[PET-OMat-S (machine-learned potential)] tetragonal Mn4BC [I422]: highest zone-centre vibration of the computed cell = 616.0 cm⁻¹
[r2SCAN] cubic Y6SnGeC2 [Fm-3m]: volume = 22.8 Å³/atom
[PBEsol] orthorhombic FrAuSe [Cmcm]: formation energy = -0.67 eV/atom
[HSEsol] hexagonal AlCu [P6/mmm], [1-100] axis strained uniaxially by +2.4%: density of states within about 0.2 eV of the Fermi level = 0.243 states/eV per atom, uniaxial stress, positive in tension = 2.949 GPa